DFT results

Calculations on Ba interstitial in a-Si2N2O (charge state 0, averaged over cells) with HSE06 on r²SCAN geometries (remark: not checked against measurements; a learned potential made the glass; the guest binds to a flaw of the glass in some cells; a lower path may be missing) yield a migration barrier over 10 Å from the lowest-energy site of 5.60 eV.
With HSE06 on r²SCAN geometries, we obtain for Ru interstitial in a-SrTiO3 (charge state +2, averaged over cells) (remark: not checked against measurements; a learned potential made the glass; a lower path may be missing) a migration barrier over 10 Å from the lowest-energy site of 2.96 eV.
With r2SCAN, we obtain for Ir interstitial in a-TiSi2O6 (charge state +1, averaged over cells) (remark: not checked against measurements; a learned potential made the glass; a lower path may be missing) a migration barrier over 10 Å from the lowest-energy site of 2.17 eV.
With r²SCAN+rVV10 on r²SCAN geometries, we obtain for Ir interstitial in a-HfAl2O5 (charge state +1, averaged over cells) (remark: not checked against measurements; a learned potential made the glass; may be too low, as a lower state was found; a lower path may be missing; an electronic state is unsure) a migration barrier over 10 Å from the lowest-energy site of 4.08 eV.
Calculations on an extra Mo atom in amorphous GeO2 (charge 0, mean over cells) with r²SCAN+rVV10 on r²SCAN geometries (remark: not checked against measurements; a learned potential made the glass; a saddle is unconfirmed; a lower path may be missing) yield a migration barrier over 10 Å from the lowest-energy site of 4.08 eV.
Calculations on Rh interstitial in a-SrTiO3 (charge state 0, averaged over cells) with r2SCAN (remark: not checked against measurements; a learned potential made the glass) yield a migration barrier over 10 Å from the lowest-energy site of 1.45 eV.
With HSE06 on r²SCAN geometries, we obtain for Ca interstitial in a-La2O3 (charge state +2, averaged over cells) (remark: not checked against measurements; a learned potential made the glass; a lower path may be missing) a migration barrier over 10 Å from the lowest-energy site of 4.44 eV.
Calculations on Mo interstitial in a-Sc2O3 (charge state 0, averaged over cells) with HSE06 on r²SCAN geometries (remark: not checked against measurements; a learned potential made the glass; a lower path may be missing) yield a migration barrier over 10 Å from the lowest-energy site of 2.50 eV.
With HSE06 on r²SCAN geometries, we obtain for one excess Ni atom in amorphous Si-rich silicon nitride (SiN) hydrogenated to 13 at.% H (charge state 0, averaged over cells) (remark: not checked against measurements; the glass is a bond-switching model) a migration barrier over 10 Å from the lowest-energy site of 1.90 eV.
With r²SCAN+rVV10 on r²SCAN geometries, we obtain for an extra Rh atom in methyl-doped organosilicate glass (SiCOH) at one CH3 to three Si (charge state 0, averaged over cells) (remark: not checked against measurements; the glass is a bond-switching model) a migration barrier over 10 Å from the lowest-energy site of 1.50 eV.
With DD-PBE0 on r²SCAN geometries, we obtain for Ni interstitial in a-TiSi2O6 (charge state +2, averaged over cells) (remark: not checked against measurements; a learned potential made the glass) a migration barrier over 10 Å from the lowest-energy site of 1.66 eV.
Calculations on one excess Y atom in amorphous Si-rich silicon nitride (SiN) hydrogenated to 13 at.% H (charge state +1, averaged over cells) with r²SCAN+rVV10 on r²SCAN geometries (remark: not checked against measurements; the glass is a bond-switching model) yield a migration barrier over 10 Å from the lowest-energy site of 3.55 eV.
With HSE06 on r²SCAN geometries, we obtain for Co interstitial in a-GeSe (charge state +1, averaged over cells) (remark: not checked against measurements; a learned potential made the glass; charge or spin leaves the guest in some cells; an electronic state is unsure) a migration barrier over 10 Å from the lowest-energy site of 1.05 eV.
With r2SCAN, we obtain for an extra Ti atom in amorphous Al2O3 (charge +3, mean over cells) (remark: not checked against measurements; a learned potential made the glass; a lower path may be missing) a migration barrier over 10 Å from the lowest-energy site of 4.20 eV.
With DD-PBE0 on r²SCAN geometries, we obtain for Mo interstitial in a-Al3O3N (charge state +2, averaged over cells) (remark: not checked against measurements; a learned potential made the glass; a lower path may be missing) a migration barrier over 10 Å from the lowest-energy site of 3.42 eV.
With PBEsol on r²SCAN geometries, we obtain for Ge interstitial in a-Si2N2O (charge state 0, averaged over cells) (remark: not checked against measurements; a learned potential made the glass; a lower path may be missing; the guest binds to a flaw of the glass in some cells) a migration barrier over 10 Å from the lowest-energy site of 3.26 eV.
Calculations on Rh interstitial in a-TiSi2O6 (charge state +1, averaged over cells) with r2SCAN (remark: not checked against measurements; a learned potential made the glass) yield a migration barrier over 10 Å from the lowest-energy site of 1.27 eV.
With HSE06 on r²SCAN geometries, we obtain for an extra W atom in amorphous HfAl2O5 (charge +4, mean over cells) (remark: not checked against measurements; a learned potential made the glass; a saddle is unconfirmed; a lower path may be missing) a migration barrier over 10 Å from the lowest-energy site of 6.61 eV.
With DD-PBE0 on r²SCAN geometries, we obtain for a-SiOₓ, x = 1.75, with a single Co interstitial (charge state 0, averaged over cells) (remark: not checked against measurements; the glass is a bond-switching model) a migration barrier over 10 Å from the lowest-energy site of 1.24 eV.
Calculations on La interstitial in a-In2O3 (charge state +3, averaged over cells) with r²SCAN+rVV10 on r²SCAN geometries (remark: not checked against measurements; a learned potential made the glass; a lower path may be missing) yield a migration barrier over 10 Å from the lowest-energy site of 3.97 eV.